{"formula": "bare TiN(100)", "case": "reaction Y(MeCp)3 → C18H20Y* + H* (by C-H scission, on the surface's metal atoms; Y(MeCp)3 = tris(methylcyclopentadienyl)yttrium), 1.16 nm² cell, gas at 10 Pa", "xc": "transition-state theory on optB88-vdW//r2SCAN+rVV10", "remark": "r2SCAN+rVV10 missed its lab check on sticking probabilities; assumes that the H is carried off", "log10 of the site-normalised net rate (s⁻¹) at 150 °C, parallel reactions not considered": 0.9, "log10 of the site-normalised net rate (s⁻¹) at 250 °C, parallel reactions not considered": 0.6, "log10 of the site-normalised net rate (s⁻¹) at 350 °C, parallel reactions not considered": 0.3, "log10 of the site-normalised net rate (s⁻¹) at 450 °C, parallel reactions not considered": 0.2}
{"formula": "amorphous HfO2 with 6.7 OH/nm²", "case": "tetrakis(dimethylamido)hafnium adsorbed on a full inhibitor layer of CF3COOH (bound by CF3COOH + OH* → C2O2F3* + H2O; 4.2 per nm²), in-plane cell area 1.19 nm²", "xc": "r2SCAN+rVV10", "remark": "not checked against measurements; one patch of a glass that a learned potential made", "molecular adsorption energy (negative if bound) [eV]": -0.77}
{"formula": "amorphous SiO2 with 4.1 OH/nm²", "case": "tris(cyclopentadienyl)lanthanum adsorbed on a full inhibitor layer of (dimethylamino)trimethylsilane (bound by SiMe3(NMe2) + H* → SiC3H9* + C2H7N; 2.8 per nm²), in-plane cell area 1.45 nm²", "xc": "transition-state theory on ωB97M-V//r2SCAN+rVV10", "remark": "not checked against measurements; one patch of a glass that a learned potential made; the slab has a lower form; with estimated vibrations", "activation energy of non-dissociative desorption at 250 °C (Arrhenius) [eV]": 0.88, "base-10 logarithm of the rate constant for desorption of the intact molecule in s⁻¹ at 150 °C": 7.0, "base-10 logarithm of the rate constant for desorption of the intact molecule in s⁻¹ at 250 °C": 9.1, "base-10 logarithm of the rate constant for desorption of the intact molecule in s⁻¹ at 350 °C": 10.4}
{"formula": "clean W(110) surface", "case": "reaction Mo(PhEt)2 → C16H19Mo* + H* (by C-H scission; Mo(PhEt)2 = bis(ethylbenzene)molybdenum) at a full inhibitor layer of butanethiol (bound by BuSH → C4H9S* + ½ H2; 6.1 per nm²), less one molecule per cell,, in-plane cell area 1.48 nm²", "xc": "r2SCAN+rVV10", "remark": "not checked against measurements; a structure isn't fully relaxed; the reference layer relaxed to a lower form", "reaction energy with the products still adsorbed, referenced to the separated reactants [eV]": 0.71}
{"formula": "clean Ru(10-10) surface", "case": "MoOCl4 adsorbed, 0.92 nm² surface unit cell, gas-phase pressure of 10 Pa", "xc": "transition-state theory on r2SCAN+rVV10", "remark": "a bond of the adsorbed molecule is much longer than in the gas; r2SCAN+rVV10's magnetism here may be an artefact", "log10 of the equilibrium fractional coverage of the molecular (non-dissociated) precursor state at 250 °C, ignoring its reactions": 0.0}